DFT results

formula  symmetry  system  method  result
ordered PtSi0.25Ge0.75  No. 6  +2% equibiaxial strain in (100)  DFT (r2SCAN)  longest Pt–X distance (X = first-shell neighbor) 3.144 Å; perpendicular strain ε_⊥ along the (100) normal -2.074 %
PtSiTi  No. 62  -1.5% equibiaxial strain in (001)  DFT-PBEsol  longest Pt–X distance (X = first-shell neighbor) 3.002 Å; perpendicular strain ε_⊥ along the (001) normal 1.194 %
IrPtSi2  No. 31  -1% equibiaxial strain in (001)  DFT-PBEsol  longest Pt–X distance (X = first-shell neighbor) 2.991 Å; perpendicular strain ε_⊥ along the (001) normal 0.897 %
Ni3PtSi2Ti2  No. 6  uniaxial strain ε = +1.2% along [001]  DFT-PBE  longest Pt–X distance (X = first-shell neighbor) 2.934 Å; mean transverse strain ε_trans -0.441 %
PtNiAl2  Pmn21  -1% biaxial strain in the (100) plane  DFT-PBEsol  longest Pt–X distance (X = first-shell neighbor) 2.725 Å; perpendicular strain ε_⊥ along the (100) normal 0.844 %
MnCoPtNi  Pmmm  +3% biaxial strain in the (001) plane  DFT-PBEsol  longest Pt–X distance (X = first-shell neighbor) 2.621 Å
MnP-type PtSi  -  -1.2% equibiaxial strain in (001)  DFT (r2SCAN)  longest Pt–X distance (X = first-shell neighbor) 2.931 Å; perpendicular strain ε_⊥ along the (001) normal 1.127 %
AgPt2Zn  No. 47  -  DFT-PBEsol  longest Pt–X distance (X = first-shell neighbor) 3.041 Å
Fe2Ni9Pt  No. 65  -  DFT-PBEsol  longest Pt–X distance (X = first-shell neighbor) 2.557 Å
Pd5PtSi3  No. 38  uniaxial strain ε = +1.5% along [001]  DFT-PBE  longest Pt–X distance (X = first-shell neighbor) 2.485 Å; mean transverse strain ε_trans -0.613 %
HfPtSe4  P2/m  +1.6% biaxial strain in the (100) plane  PBE+D3(BJ)  longest Pt–X distance (X = first-shell neighbor) 2.583 Å; perpendicular strain ε_⊥ along the (100) normal -1.548 %
Pt3S6Se2Ta  No. 10  -2% equibiaxial strain in (100)  PBE+D3(BJ)  longest Pt–X distance (X = first-shell neighbor) 2.547 Å; perpendicular strain ε_⊥ along the (100) normal 2.738 %
AgAlCuPt  No. 47  uniaxial strain ε = -1.6% along [010]  DFT (r2SCAN)  longest Pt–X distance (X = first-shell neighbor) 2.827 Å; mean transverse strain ε_trans 0.826 %
Ge2PdPt  No. 26  -  DFT-PBEsol  longest Pt–X distance (X = first-shell neighbor) 2.964 Å
Ge4Ni2PdPt  No. 6  +0.75% equibiaxial strain in (001)  DFT-PBEsol  longest Pt–X distance (X = first-shell neighbor) 2.911 Å; perpendicular strain ε_⊥ along the (001) normal -0.911 %
Al6Ir2Pt  No. 47  -1% equibiaxial strain in (001)  DFT-PBEsol  longest Pt–X distance (X = first-shell neighbor) 2.777 Å; perpendicular strain ε_⊥ along the (001) normal 0.476 %
CoFe2Ni8Pt  No. 38  uniaxial strain ε = -2.4% along [001]  DFT-PBEsol  longest Pt–X distance (X = first-shell neighbor) 2.539 Å; mean transverse strain ε_trans 0.718 %
VPtTe4  P2/m  at 8 GPa  DFT-PBEsol  longest Pt–X distance (X = first-shell neighbor) 2.689 Å; ΔV/V_0 -10.34 %
GePdPt  No. 6  +0.8% equibiaxial strain in (010)  DFT-PBE  longest Pt–X distance (X = first-shell neighbor) 2.978 Å; perpendicular strain ε_⊥ along the (010) normal -1.423 %
Pt3Ru7  No. 38  uniaxial strain ε = +2.4% along [001]  DFT-PBEsol  longest Pt–X distance (X = first-shell neighbor) 2.857 Å; mean transverse strain ε_trans -0.608 %
CoNiPt  No. 44  +1% equibiaxial strain in (001)  DFT-PBE  longest Pt–X distance (X = first-shell neighbor) 2.679 Å; perpendicular strain ε_⊥ along the (001) normal -0.804 %
PtPdGeSi  Pmc21  +0.8% uniaxial strain along [001]  DFT (r2SCAN)  longest Pt–X distance (X = first-shell neighbor) 2.957 Å; mean transverse strain ε_trans -0.263 %
FeB-type PtY  No. 62  uniaxial strain ε = +2.4% along [001]  DFT (r2SCAN)  longest Pt–X distance (X = first-shell neighbor) 3.095 Å; mean transverse strain ε_trans -0.859 %
Pt2Ni2GeSi3  Pm  +0.8% biaxial strain in the (001) plane  DFT-PBEsol  longest Pt–X distance (X = first-shell neighbor) 2.918 Å; perpendicular strain ε_⊥ along the (001) normal -0.854 %
Fe3Ni3Pt2  No. 47  -0.5% equibiaxial strain in (010)  DFT-PBEsol  longest Pt–X distance (X = first-shell neighbor) 2.581 Å; perpendicular strain ε_⊥ along the (010) normal 0.525 %
Ge2Pd3PtSi2  No. 6  P = 6 GPa  DFT (r2SCAN)  longest Pt–X distance (X = first-shell neighbor) 2.921 Å; ΔV/V_0 -3.493 %
Co2PtNiSi4  Pm  -0.5% biaxial strain in the (001) plane  DFT-PBEsol  longest Pt–X distance (X = first-shell neighbor) 2.814 Å; perpendicular strain ε_⊥ along the (001) normal 0.461 %
HfPtSi2  Pmc21  -  DFT (r2SCAN)  longest Pt–X distance (X = first-shell neighbor) 2.635 Å
NiPtSi2  No. 31  +0.8% equibiaxial strain in (100)  DFT-PBE  longest Pt–X distance (X = first-shell neighbor) 2.843 Å; perpendicular strain ε_⊥ along the (100) normal -0.978 %
Al3Cu4PtRu4  No. 8  -2% equibiaxial strain in (001)  DFT-PBE  longest Pt–X distance (X = first-shell neighbor) 2.766 Å; perpendicular strain ε_⊥ along the (001) normal 2.322 %
Ag6Cu8NiPt  No. 6  +2.4% equibiaxial strain in (010)  DFT-PBEsol  longest Pt–X distance (X = first-shell neighbor) 2.845 Å; perpendicular strain ε_⊥ along the (010) normal -1.772 %
RuPtO4  Cmmm  +1% uniaxial strain along [010]  DFT-PBEsol  longest Pt–X distance (X = first-shell neighbor) 2.002 Å; mean transverse strain ε_trans -0.196 %